| formula | symmetry | case | method | remark | result |
|---|---|---|---|---|---|
| orthorhombic SrNiGe2 (100) surface | Cmmm | d_slab = 8.3 Å | HSE06 hybrid DFT | - | D(E) averaged from about 0.2 eV below to about 0.2 eV above EF 0.426 states/eV per atom |
| cubic Sc4Ir7Ge6 | Im-3m | Ag_Ir (6-fold site), 14.3% Ag doping | r2SCAN meta-GGA | - | D(E) averaged from about 0.4 eV below to about 0.4 eV above EF 0.393 states/eV per atom |
| tetragonal Ti2NbZn | P4/mmm | neutral Va_Nb, 32-atom host supercell | N12 | - | D(E) averaged from about 0.4 eV below to about 0.4 eV above EF 1.182 states/eV per atom |
| tetragonal Sr2CaPd3Sb4 | P-4m2 | neutral Sb_Pd (5-fold site), 30-atom host supercell | r2SCAN meta-GGA | - | average outward displacement of the defect's nearest neighbors 0.208 Å; largest displacement of a host atom 0.422 Å |
| Hf2AlN MAX phase | - | neutral Va_N, relative to the pure elements, supercell of 32 atoms | HSE06 hybrid DFT | doubtful: it includes the strain energy of another functional's geometry | defect formation energy 4.49 eV |
| triclinic Ag2ZnSnS3Te | P1 | Bi_Te, on 1 of 5 sublattice sites | MACE-MPA-0 (machine-learned potential) | - | substitutional energy 0.94 eV |
| trigonal Co2AlSi2 | P-3m1 | W_Co, on 1 of 12 sublattice sites | r²SCAN+SOC | - | D(E) averaged from about 0.4 eV below to about 0.4 eV above EF 0.382 states/eV per atom |
| rhombohedral Sn2AsTe | R3m | P_As, on 1 of 7 sublattice sites | r2SCAN meta-GGA | - | lattice parameter a 4.115 Å; c-axis lattice parameter 23.60 Å; mean dopant–neighbour distance over the 6 closest atoms 2.852 Å; change in average atomic volume -0.739 % |
| triclinic HfZr2S3Te3 | P1 | nanosheet, 2L | r²SCAN+D3(BJ) | - | conduction band minimum below the vacuum level 5.05 eV |
| tetragonal Ag4Cu (001) surface | P4/nmm | d_slab = 19.1 Å | r2SCAN meta-GGA | - | avg. NN distance rNN 2.751 Å; slab thickness between the outermost nuclei 17.06 Å; minimum nearest-neighbour distance 2.647 Å |
| trigonal CdSb2 (0001) surface | P-3m1 | d_slab = 21.9 Å | sX-LDA | - | work function 5.30 eV |
| orthorhombic Fe2Pt5Ge | Pbam | - | DFT (PBEsol) | - | D(E) averaged from about 0.4 eV below to about 0.4 eV above EF 1.046 states/eV per atom; max. atomic spin moment ms 3.100 μB |
| orthorhombic Ag3TeSe4 (110) surface | Pmn21 | d_slab = 11.0 Å | DFT (PBEsol) | - | conduction band minimum below the vacuum level 4.98 eV |
| rhombohedral KCrSeTe | R3m | - | r²SCAN+rVV10 | - | CBM effective mass 0.40 m₀ |
| La2SeSTe4 | - | sheet | r²SCAN+SOC | - | D(E) averaged from about 0.4 eV below to about 0.4 eV above EF 0.176 states/eV per atom |
| trigonal PtAgF6 | P-31c | O_F, 2.78% O doping | r2SCAN meta-GGA | - | D(E) averaged from about 0.4 eV below to about 0.4 eV above EF 0.596 states/eV per atom |
| tetragonal RbLiWO4 (100) surface | I-4 | d_slab = 5.8 Å | r²SCAN+D3(BJ) | - | surface energy γ 0.38 J/m^2 |
| tetragonal Mg2Pd | I4/mcm | - | r2SCAN meta-GGA | - | theoretical energy gap 0.00 eV |
| monoclinic ordered Hf0.25Zr0.5Ti0.25S2 | P2 | nanosheet, 2L | mBEEF | - | conduction band minimum below the vacuum level 5.69 eV |
| orthorhombic CuBi | Pmma | nanosheet, 2L | rVV10 | - | energy of cleavage 0.53 J/m^2 |
| BaSrTiSe4 | P21/m | neutral Ti vacancy, 28-atom cell, from the pure elements | BLYP | doubtful: it includes the strain energy of another functional's geometry | defect formation energy 5.44 eV |
| CuIn5Se8 | C2 | neutral In vacancy (site 2 of 4), 28-atom cell | WC | doubtful: the moment doesn't fit the electron count, so bands are partly filled on this k-mesh | net spin magnetisation per cell 0.500 μB; max. atomic spin moment ms 0.061 μB |
| In2S3 | Cm | sheet, 1 layer | mTASK | doubtful | conduction band minimum below the vacuum level 4.42 eV |
| tetragonal Ta5Mo (110) surface | P4/mmm | d_slab = 6.9 Å | HISS | doubtful: it includes the strain energy of another functional's geometry | surface energy γ 2.93 J/m^2 |